Calculated properties

Within r²SCAN, trigonal BaRuI₆ (space group P3̄1m) is found to have an E_f of -0.74 eV/atom.